1. Zr3Y4O12(031) in P-1, no. 2, ZrO2 termination above Y4ZrO8, from the bulk band edges: DFT-HSE06 ionization energy 6.45 eV
2. RuCoSrO6(10-11) in P312, no. 149, a half-occupied layer of O termination above 2 O and Ru, from the bulk band edges: DFT-HSE06 ionization energy 7.21 eV